Relaxed structures from a DFT study of an O vacancy near the interface of amorphous Al2O3 on ZnO(11-20)

They can include metastable forms and reference structures, such as a clean host or a free molecule. Learned potentials proposed many of the starting structures, and made any amorphous part.

A periodic cell (Al50O138Zn64, charge +1, net moment 1 μB), relaxed in r2SCAN:
252
Lattice="11.2082 0 0 0 10.4233 0 0 0 24.4161" pbc="T T T"
O 7.434 0.228 0.328
Zn 7.704 2.795 0.505
O 3.932 7.213 0.525
Zn 7.543 7.055 0.577
Zn 9.427 10.238 0.559
O 9.733 1.794 0.652
Zn 3.797 5.232 0.662
O 3.804 2.124 0.826
Zn 1.854 2.649 0.811
O 1.858 4.639 0.757
O 7.594 4.88 0.758
O 9.506 7.25 0.825
Zn 1.963 7.938 0.768
O 2.001 9.845 0.762
Zn 3.735 0.115 0.925
Zn 9.48 5.209 0.986
Zn 6.743 0.195 2.199
O 6.769 2.214 2.18
Zn 10.419 2.507 2.345
O 4.711 4.671 2.298
O 6.66 7.174 2.337
Zn 4.853 7.865 2.261
O 10.333 9.81 2.278
O 4.905 9.859 2.297
Zn 1.011 10.393 2.32
O 1.095 1.957 2.406
Zn 4.878 2.715 2.4
O 10.464 4.502 2.448
Zn 6.606 5.173 2.414
O 1.11 7.222 2.429
Zn 10.449 7.855 2.414
Zn 1.072 5.274 2.492
O 7.595 9.844 3.799
O 3.94 1.982 3.939
Zn 7.654 2.625 3.923
O 3.915 7.245 3.89
Zn 7.621 7.848 3.898
O 2.027 9.831 3.947
Zn 3.909 10.42 3.944
O 9.498 1.957 3.968
Zn 2.063 2.588 4.008
O 2.044 4.569 4.015
O 7.625 4.591 3.974
Zn 9.485 5.207 4.045
Zn 3.877 5.273 3.986
O 9.485 7.182 3.987
Zn 2.047 7.862 4.03
Zn 9.481 10.403 3.956
O 6.724 1.954 5.517
O 6.724 7.204 5.55
Zn 4.852 7.81 5.549
O 4.85 9.783 5.532
Zn 6.721 10.396 5.506
O 1.118 1.958 5.605
Zn 4.865 2.604 5.575
Zn 10.457 2.575 5.584
O 4.843 4.585 5.552
O 10.453 4.552 5.612
Zn 1.104 5.189 5.643
Zn 6.707 5.23 5.589
O 1.111 7.169 5.615
Zn 10.445 7.788 5.602
O 10.435 9.768 5.554
Zn 1.096 10.404 5.587
Zn 7.673 2.55 7.148
O 7.66 4.53 7.15
O 7.661 9.752 7.11
O 3.933 1.943 7.166
O 9.539 1.918 7.195
Zn 2.063 2.563 7.231
O 2.056 4.54 7.228
Zn 3.914 5.177 7.196
O 9.522 7.131 7.207
O 3.927 7.154 7.162
Zn 2.056 7.778 7.242
Zn 7.659 7.777 7.194
O 2.049 9.755 7.18
Zn 3.918 10.387 7.16
Zn 9.529 10.363 7.221
Zn 9.527 5.151 7.252
O 4.874 9.735 8.744
O 6.763 1.896 8.768
Zn 4.904 2.547 8.773
Zn 10.486 2.507 8.818
O 4.86 4.527 8.795
O 10.474 4.486 8.838
Zn 6.727 5.149 8.763
O 6.741 7.127 8.829
Zn 10.48 7.74 8.814
Zn 4.871 7.763 8.788
O 10.467 9.716 8.83
Zn 6.751 10.338 8.769
Zn 1.118 10.364 8.815
O 1.159 1.921 8.857
Zn 1.125 5.126 8.869
O 1.142 7.11 8.861
O 7.686 4.47 10.312
O 7.712 9.663 10.334
Zn 3.91 10.36 10.345
O 9.595 1.809 10.436
O 3.995 1.92 10.383
Zn 7.738 2.49 10.361
Zn 3.925 5.124 10.418
O 3.964 7.104 10.406
O 9.568 7.053 10.411
Zn 7.703 7.698 10.45
O 2.059 9.696 10.386
Zn 2.126 2.531 10.474
O 2.055 4.521 10.484
Zn 9.558 5.06 10.496
Zn 2.094 7.732 10.462
Zn 9.588 10.236 10.542
O 4.938 9.722 11.896
O 6.804 1.812 12.021
Zn 10.641 2.352 12.004
Zn 6.825 5.07 11.986
Zn 4.884 7.731 12.04
Zn 6.829 10.206 12.038
O 1.316 1.774 12.127
Zn 4.902 2.474 12.051
O 10.536 4.329 12.077
O 4.924 4.496 12.055
Zn 10.473 7.595 12.072
Zn 1.213 10.223 12.129
Zn 1.165 5.08 12.216
O 1.23 7.139 12.232
O 6.737 7.054 12.216
O 10.539 9.582 12.196
O 8.018 4.11 13.121
O 9.225 6.494 13.188
O 8.086 9.248 13.165
O 2.675 9.398 13.198
O 9.313 1.516 13.417
O 3.743 1.594 13.367
Al 7.763 2.426 13.412
O 2.49 4.161 13.36
O 3.773 6.767 13.39
Al 4.168 10.307 13.482
Al 9.665 4.81 13.642
Al 4.03 5.008 13.554
Al 7.856 7.549 13.564
Al 2.307 7.744 13.577
Al 2.188 2.398 13.717
Al 9.605 9.934 13.888
O 0.583 2.867 14.351
O 0.21 5.527 14.353
O 5.542 9.955 14.444
O 11.107 0.257 14.613
Al 10.404 1.945 14.842
O 6.796 1.986 14.813
O 4.919 4.211 14.838
O 9.955 8.331 14.819
O 9.522 3.703 15.082
Al 11.153 7.059 15.144
O 1.376 8.105 15.09
Al 1.272 4.33 15.313
O 7.523 7.333 15.324
Al 6.791 0.249 15.367
O 8.553 10.356 15.517
O 2.719 5.544 15.705
Al 0.996 9.845 15.712
O 2.443 0.335 15.757
O 2.514 2.98 15.781
Al 6.16 3.22 15.931
Al 3.78 4.156 16.236
O 6.861 4.86 16.244
O 4.967 7.711 16.324
Al 8.981 7.826 16.257
Al 6.305 6.535 16.412
O 10.127 1.819 16.608
O 10.295 6.657 16.636
Al 9.944 3.574 16.79
Al 3.164 1.514 16.858
O 4.656 2.697 16.936
O 0.349 4.35 16.901
Al 3.423 6.747 16.966
O 6.332 0.063 17.057
Al 9.445 0.194 17.08
O 11.079 9.737 17.213
O 7.273 2.753 17.35
O 4.527 5.376 17.461
Al 5.014 9.133 17.605
O 1.713 6.819 17.732
O 8.705 8.783 17.697
O 3.96 0.099 17.892
Al 7.401 4.585 17.912
Al 0.17 5.915 17.974
O 7.176 6.57 18.01
Al 7.004 1.261 18.209
O 9.17 4.439 18.164
O 2.127 1.615 18.428
O 3.849 7.92 18.393
O 8.658 0.746 18.618
O 2.739 4.173 18.867
Al 7.577 8.069 18.871
Al 11.076 9.057 18.868
Al 4.473 4.488 19.011
Al 1.293 3.063 19.082
O 10.682 7.325 19.126
Al 2.335 7.68 19.139
O 6.131 9.084 19.143
Al 2.81 0.162 19.192
O 6.233 4.171 19.229
O 1.605 9.272 19.318
O 10.833 2.405 19.364
O 0.36 4.783 19.431
Al 9.942 3.962 19.753
O 6.272 1.465 19.915
Al 9.652 1.281 20.075
O 10.35 9.97 20.221
O 8.617 2.787 20.353
Al 5.689 10.248 20.416
Al 6.93 3.134 20.505
O 2.164 6.682 20.497
O 8.15 7.691 20.511
Al 2.278 4.831 20.639
Al 9.814 6.933 20.62
O 3.891 10.323 20.673
O 4.158 4.758 20.759
O 1.73 3.052 20.863
O 9.44 5.223 20.942
O 6.835 4.386 21.808
O 10.99 7.596 21.795
O 6.62 9.609 21.812
O 1.34 0.172 22.044
O 10.142 1.237 22.003
Al 10.832 9.973 21.977
Al 5.244 5.115 22.069
Al 7.095 7.748 22.07
Al 1.561 1.988 22.191
O 5.439 6.877 22.151
Al 1.588 7.097 22.154
Al 3.101 10.139 22.337
O 1.821 5.279 22.351
Al 8.592 4.91 22.524
O 2.914 8.301 22.562
O 3.216 1.605 22.741
O 8.374 6.732 22.868
O 8.663 3.278 23.23
Al 10.089 2.312 23.413
Al 4.541 7.93 23.407
O 10.092 9.233 23.433
O 0.643 2.85 23.5
O 4.55 4.286 23.497
O 4.554 9.857 23.54
Al 4.425 2.531 23.624
O 10.287 5.266 23.577
Al 10.24 7.369 23.564
Al 6.372 9.964 23.565
Al 0.836 5.027 23.746
O 0.864 6.975 23.918
O 6.429 8.214 23.881

A periodic cell (Al50O138Zn64, charge +2), relaxed in r2SCAN:
252
Lattice="11.2082 0 0 0 10.4233 0 0 0 24.4161" pbc="T T T"
O 7.456 0.293 0.259
Zn 7.614 6.901 0.448
Zn 9.445 0.104 0.592
O 9.626 7.288 0.599
O 4.02 7.381 0.576
O 9.781 2.048 0.744
Zn 7.783 2.91 0.677
O 3.982 2.038 0.79
Zn 3.999 5.392 0.796
Zn 3.983 0.038 0.883
Zn 1.933 1.812 0.945
O 7.84 4.882 0.946
Zn 9.742 5.284 0.898
Zn 2.104 8.104 0.887
O 2.075 10.146 0.88
O 2.14 4.969 0.959
Zn 6.817 0.224 2.198
O 6.822 2.216 2.23
O 10.309 9.847 2.226
O 6.803 7.219 2.259
Zn 4.995 7.887 2.328
Zn 4.929 2.752 2.384
O 4.902 4.709 2.361
Zn 10.427 7.876 2.356
O 5.005 9.866 2.359
Zn 10.503 2.72 2.468
O 10.582 4.681 2.529
Zn 6.773 5.245 2.531
O 1.137 7.423 2.469
O 1.066 1.925 2.581
Zn 1.192 5.427 2.558
Zn 0.969 10.321 2.555
O 7.641 9.879 3.802
O 3.974 2.028 3.922
O 3.978 7.255 3.888
Zn 7.663 7.891 3.897
Zn 9.509 0.037 3.965
Zn 3.959 0.053 3.962
O 9.535 2.004 3.995
Zn 7.689 2.652 3.982
Zn 3.96 5.281 4.013
O 9.526 7.246 3.955
O 2.099 9.839 4.046
Zn 2.111 2.668 4.076
O 2.116 4.637 4.084
O 7.716 4.608 4.082
Zn 9.551 5.274 4.1
Zn 2.119 7.872 4.115
O 6.735 1.959 5.536
O 6.75 7.226 5.526
O 4.877 9.797 5.54
O 10.464 9.802 5.544
Zn 6.743 10.409 5.511
O 1.143 1.992 5.643
Zn 4.885 2.617 5.589
Zn 10.483 2.603 5.63
O 4.887 4.594 5.591
Zn 6.737 5.254 5.648
O 1.126 7.187 5.646
Zn 4.879 7.829 5.576
Zn 10.471 7.823 5.603
Zn 1.119 0.026 5.654
O 10.492 4.575 5.659
Zn 1.134 5.211 5.696
O 7.671 9.751 7.108
O 3.935 1.945 7.16
O 9.539 1.918 7.204
Zn 7.678 2.556 7.169
O 7.678 4.531 7.193
Zn 3.923 5.184 7.212
O 9.527 7.145 7.187
O 3.929 7.159 7.157
Zn 7.665 7.782 7.197
O 2.057 9.757 7.22
Zn 3.921 10.393 7.157
Zn 9.532 10.367 7.221
Zn 2.075 2.576 7.279
O 2.072 4.548 7.276
Zn 9.535 5.166 7.279
Zn 2.06 7.784 7.284
O 4.866 9.723 8.733
O 6.743 1.882 8.761
Zn 4.891 2.539 8.778
Zn 10.47 2.504 8.834
O 4.854 4.516 8.807
Zn 6.713 5.143 8.783
O 6.725 7.118 8.811
Zn 10.459 7.733 8.82
Zn 4.856 7.756 8.799
O 10.445 9.706 8.833
Zn 6.738 10.328 8.757
Zn 1.089 10.361 8.832
O 1.138 1.913 8.871
O 10.461 4.479 8.863
Zn 1.105 5.124 8.892
O 1.117 7.104 8.873
O 7.663 4.445 10.325
O 7.682 9.641 10.323
Zn 3.861 10.347 10.299
O 9.563 1.786 10.432
O 3.952 1.902 10.368
Zn 7.711 2.468 10.353
Zn 3.887 5.105 10.403
O 9.533 7.037 10.405
O 3.922 7.082 10.393
Zn 7.669 7.679 10.444
O 2.018 9.675 10.395
Zn 2.09 2.518 10.493
O 2.022 4.504 10.504
Zn 9.526 5.046 10.507
Zn 2.056 7.713 10.483
Zn 9.551 10.216 10.539
O 4.871 9.693 11.845
O 6.754 1.776 11.992
Zn 10.594 2.334 12
Zn 4.854 2.44 12.037
O 4.877 4.46 12.037
Zn 6.777 5.035 11.98
Zn 4.826 7.706 12.033
Zn 6.766 10.167 12.005
O 1.263 1.747 12.134
O 10.486 4.307 12.094
Zn 10.42 7.562 12.076
Zn 1.158 10.196 12.122
Zn 1.111 5.057 12.218
O 6.673 7.016 12.188
O 1.172 7.109 12.247
O 10.49 9.551 12.204
O 7.957 4.079 13.136
O 8.029 9.198 13.131
O 9.162 6.465 13.188
O 2.608 9.367 13.201
O 9.259 1.495 13.399
O 3.69 1.567 13.361
Al 7.704 2.389 13.382
O 2.428 4.133 13.362
O 3.712 6.736 13.385
Al 4.103 10.275 13.419
Al 3.97 4.977 13.509
Al 7.777 7.506 13.54
Al 9.603 4.784 13.65
Al 2.247 7.715 13.588
Al 2.129 2.369 13.713
Al 9.538 9.886 13.865
O 0.526 2.831 14.364
O 0.137 5.497 14.386
O 5.477 9.871 14.355
O 11.01 0.211 14.643
O 6.701 1.939 14.76
Al 10.336 1.917 14.829
O 4.835 4.192 14.814
O 9.878 8.287 14.852
O 9.473 3.679 15.095
O 1.314 8.083 15.11
Al 11.095 7.032 15.171
Al 6.703 0.189 15.27
Al 1.193 4.298 15.335
O 7.419 7.276 15.295
O 8.457 10.325 15.438
O 2.615 5.527 15.73
Al 0.923 9.819 15.727
O 2.34 0.344 15.753
O 2.444 2.969 15.795
Al 6.079 3.189 15.867
Al 3.709 4.149 16.214
O 6.788 4.818 16.184
Al 8.875 7.718 16.241
O 4.865 7.683 16.292
Al 6.183 6.478 16.379
O 10.048 1.77 16.591
O 10.221 6.606 16.664
Al 3.099 1.506 16.838
Al 9.889 3.526 16.798
O 4.595 2.682 16.913
O 6.218 10.409 16.947
Al 9.376 0.1 16.952
O 0.293 4.304 16.962
Al 3.318 6.739 16.956
O 7.202 2.708 17.29
O 11.007 9.729 17.264
O 4.483 5.387 17.412
Al 4.933 9.087 17.546
O 8.616 8.719 17.644
O 1.611 6.842 17.745
O 3.889 0.069 17.828
Al 7.318 4.545 17.845
Al 0.094 5.928 17.987
O 7.115 6.494 17.967
Al 6.866 1.19 18.053
O 9.072 4.385 18.164
O 8.532 0.664 18.444
O 3.757 7.905 18.379
O 2.115 1.639 18.46
O 2.633 4.258 18.801
Al 7.54 7.973 18.84
Al 1.258 3.113 19.032
Al 4.377 4.51 18.961
Al 11.001 9.13 18.956
O 6.127 4.115 19.14
Al 2.244 7.709 19.143
O 6.103 8.995 19.054
Al 2.788 0.15 19.164
O 10.773 2.468 19.242
O 10.579 7.412 19.214
O 1.53 9.311 19.337
O 0.247 4.866 19.481
Al 9.531 1.336 19.685
Al 9.876 3.975 19.741
O 6.21 1.362 19.778
O 8.54 2.685 20.33
Al 6.796 2.989 20.331
Al 5.701 10.141 20.328
O 10.314 10.262 20.33
O 2.025 6.748 20.524
O 8.087 7.601 20.518
O 3.933 10.202 20.545
Al 2.171 4.915 20.637
O 4.035 4.809 20.69
Al 9.756 6.854 20.693
O 1.652 3.155 20.848
O 9.292 5.131 20.963
O 6.559 4.146 21.678
O 6.638 9.571 21.741
O 1.505 0.17 21.928
O 10.861 7.449 21.924
Al 10.951 0.036 22.028
Al 5.084 5.089 22.026
Al 7.018 7.622 22.045
Al 1.612 1.996 22.128
O 5.351 6.838 22.128
Al 1.611 7.157 22.236
Al 3.25 10.158 22.22
Al 8.153 4.717 22.296
O 3.471 1.578 22.422
O 10.919 1.794 22.428
O 1.904 5.38 22.437
O 3.01 8.348 22.523
O 8.008 6.367 22.864
O 8.464 3.257 23.205
Al 4.572 7.957 23.39
O 10.194 9.617 23.382
O 4.492 4.346 23.521
O 4.667 9.886 23.505
Al 6.481 9.905 23.503
Al 3.733 2.783 23.644
Al 10.095 2.82 23.6
Al 10.559 7.888 23.632
O 1.868 2.919 23.709
O 6.498 8.181 23.814
O 10.808 4.402 23.917
Al 1.319 4.665 23.896
O 0.993 7.385 23.945

A periodic cell (Al50O138Zn64, charge +2), relaxed in r2SCAN:
252
Lattice="11.2082 0 0 0 10.4233 0 0 0 24.4161" pbc="T T T"
O 7.468 0.274 0.247
Zn 7.611 6.917 0.457
Zn 9.464 0.094 0.575
O 4.02 7.291 0.556
O 9.635 7.282 0.626
Zn 7.79 2.92 0.672
O 3.918 2.145 0.83
O 9.765 2.054 0.755
Zn 4.066 5.347 0.788
O 2.048 9.874 0.788
Zn 3.79 0.154 0.872
Zn 9.717 5.279 0.935
Zn 2.097 7.962 0.864
O 2.148 4.839 1.03
O 7.814 4.898 0.955
Zn 2.049 2.843 1.26
Zn 6.794 0.208 2.169
O 6.844 2.206 2.226
O 10.341 9.883 2.221
Zn 1.051 0.001 2.339
O 6.771 7.238 2.26
Zn 4.965 7.938 2.291
O 4.95 9.917 2.276
Zn 4.975 2.732 2.42
O 4.898 4.692 2.389
Zn 10.433 7.925 2.374
Zn 10.479 2.673 2.486
O 10.569 4.642 2.546
Zn 6.761 5.268 2.547
O 1.11 7.358 2.469
O 1.103 1.98 2.58
Zn 1.147 5.428 2.645
O 7.63 9.882 3.783
Zn 3.942 0.042 3.927
O 3.979 2.025 3.938
O 9.514 7.246 3.949
O 3.957 7.277 3.862
Zn 7.649 7.897 3.893
Zn 9.515 0.022 3.95
O 9.531 1.99 4.022
Zn 7.691 2.647 3.986
Zn 3.953 5.305 4.023
O 2.061 9.883 3.97
O 2.124 4.606 4.105
O 7.709 4.605 4.085
Zn 9.541 5.275 4.109
Zn 2.098 7.926 4.078
Zn 2.119 2.631 4.17
O 6.734 1.959 5.539
O 6.74 7.227 5.522
O 4.864 9.8 5.513
O 10.448 9.791 5.545
Zn 6.736 10.408 5.498
Zn 1.106 0.003 5.61
Zn 4.889 2.624 5.601
Zn 10.473 2.606 5.65
O 4.882 4.601 5.593
O 1.129 7.196 5.619
Zn 4.867 7.831 5.557
Zn 10.464 7.816 5.601
O 1.123 1.972 5.687
O 10.493 4.579 5.664
Zn 1.135 5.221 5.71
Zn 6.734 5.256 5.654
O 3.926 7.161 7.146
O 7.661 9.752 7.099
Zn 3.916 10.391 7.139
O 3.933 1.945 7.164
O 9.531 1.916 7.22
Zn 7.673 2.554 7.175
O 7.675 4.529 7.194
Zn 3.922 5.186 7.217
O 9.522 7.141 7.186
Zn 7.659 7.784 7.192
O 2.05 9.757 7.193
Zn 9.525 10.364 7.218
Zn 2.075 2.572 7.306
O 2.072 4.545 7.281
Zn 9.532 5.164 7.287
Zn 2.057 7.786 7.268
O 4.86 9.723 8.719
O 6.742 1.879 8.767
Zn 4.892 2.537 8.783
Zn 10.47 2.499 8.844
O 4.854 4.514 8.808
Zn 6.713 5.143 8.787
O 6.723 7.119 8.809
Zn 10.458 7.733 8.817
Zn 4.854 7.756 8.79
O 10.444 9.704 8.83
Zn 6.735 10.324 8.755
Zn 1.091 10.354 8.816
O 1.136 1.906 8.888
O 10.462 4.475 8.867
Zn 1.105 5.124 8.897
O 1.118 7.104 8.861
O 7.665 4.443 10.327
O 7.683 9.639 10.32
Zn 3.864 10.344 10.294
O 9.564 1.782 10.441
O 3.956 1.9 10.372
Zn 7.713 2.465 10.357
Zn 3.89 5.104 10.408
O 9.535 7.035 10.403
O 3.924 7.081 10.387
Zn 7.67 7.677 10.443
O 2.02 9.672 10.384
Zn 2.095 2.516 10.502
O 2.025 4.503 10.505
Zn 9.528 5.044 10.511
Zn 2.058 7.711 10.474
Zn 9.554 10.213 10.54
O 4.877 9.688 11.839
O 6.76 1.772 11.997
Zn 10.601 2.329 12.005
Zn 4.861 2.437 12.041
O 4.881 4.458 12.039
Zn 6.781 5.033 11.984
Zn 4.83 7.702 12.028
Zn 6.773 10.163 12.009
O 1.27 1.742 12.138
O 10.492 4.303 12.094
Zn 10.424 7.561 12.075
Zn 1.166 10.193 12.116
Zn 1.115 5.056 12.22
O 6.678 7.015 12.188
O 1.177 7.108 12.24
O 10.497 9.549 12.203
O 7.963 4.075 13.136
O 8.04 9.194 13.131
O 9.168 6.462 13.186
O 2.616 9.366 13.196
O 9.266 1.489 13.403
O 3.697 1.562 13.363
Al 7.711 2.385 13.386
O 2.433 4.129 13.363
O 3.716 6.733 13.381
Al 4.113 10.27 13.415
Al 3.975 4.974 13.515
Al 7.784 7.503 13.541
Al 2.252 7.714 13.582
Al 2.139 2.365 13.718
Al 9.608 4.78 13.65
Al 9.548 9.882 13.868
O 5.492 9.872 14.348
O 0.532 2.826 14.362
O 0.145 5.496 14.382
O 11.023 0.207 14.645
O 6.707 1.937 14.764
Al 10.344 1.912 14.831
O 4.845 4.181 14.814
O 9.887 8.284 14.854
O 9.479 3.674 15.094
O 1.321 8.08 15.105
Al 11.103 7.029 15.172
Al 6.714 0.188 15.272
Al 1.203 4.293 15.324
O 7.43 7.272 15.296
O 8.467 10.322 15.442
O 2.63 5.52 15.717
Al 0.933 9.814 15.735
O 2.361 0.322 15.777
O 2.459 2.954 15.783
Al 6.09 3.188 15.873
Al 3.715 4.144 16.21
O 6.801 4.816 16.186
Al 8.883 7.717 16.245
O 4.882 7.686 16.285
Al 6.194 6.476 16.384
O 10.057 1.766 16.593
O 10.228 6.603 16.665
Al 9.902 3.522 16.797
Al 3.107 1.499 16.853
O 4.6 2.697 16.94
O 0.305 4.301 16.948
Al 3.334 6.741 16.939
O 6.228 10.409 16.949
Al 9.382 0.099 16.96
O 7.215 2.7 17.287
O 11.013 9.728 17.27
O 4.496 5.39 17.403
Al 4.943 9.093 17.548
O 8.623 8.72 17.646
O 1.619 6.839 17.716
Al 7.338 4.542 17.843
O 3.914 0.083 17.863
Al 0.109 5.918 17.976
O 7.129 6.495 17.97
Al 6.875 1.187 18.064
O 9.088 4.381 18.164
O 3.761 7.915 18.356
O 8.541 0.663 18.456
O 2.113 1.626 18.458
O 2.65 4.235 18.784
Al 7.549 7.976 18.846
Al 4.402 4.472 18.93
Al 1.263 3.097 19.035
Al 11.008 9.139 18.968
O 6.154 4.106 19.133
Al 2.246 7.713 19.109
O 6.109 8.997 19.064
Al 2.796 0.154 19.19
O 10.777 2.461 19.243
O 10.598 7.418 19.221
O 1.539 9.31 19.339
O 0.261 4.857 19.464
Al 9.538 1.333 19.703
Al 9.891 3.976 19.743
O 6.22 1.363 19.792
O 8.556 2.691 20.342
Al 6.813 2.994 20.34
Al 5.7 10.141 20.342
O 10.317 10.258 20.354
O 2.059 6.726 20.471
O 8.106 7.614 20.526
Al 2.222 4.885 20.603
O 3.934 10.194 20.576
O 4.077 4.774 20.663
Al 9.778 6.869 20.699
O 1.663 3.137 20.836
O 9.324 5.144 20.969
O 6.587 4.17 21.675
O 6.632 9.567 21.759
O 1.509 0.192 21.912
O 10.927 7.449 21.924
Al 5.098 5.095 22.012
Al 7.018 7.636 22.05
Al 10.973 0.027 22.055
O 5.344 6.849 22.115
Al 1.597 2.029 22.172
Al 1.635 7.116 22.169
Al 8.177 4.737 22.301
Al 3.227 10.162 22.251
O 1.997 5.369 22.376
O 3.454 1.573 22.46
O 10.915 1.786 22.462
O 2.947 8.332 22.559
O 8.035 6.395 22.865
O 8.49 3.284 23.217
Al 4.549 7.948 23.395
O 10.296 9.55 23.424
O 4.525 4.348 23.515
O 4.633 9.869 23.521
Al 6.444 9.897 23.524
Al 3.689 2.815 23.629
Al 10.124 2.843 23.626
O 1.863 3.065 23.666
Al 10.603 7.799 23.656
O 6.475 8.171 23.826
O 10.802 4.445 23.937
Al 1.279 4.912 23.88
O 0.981 6.998 23.973
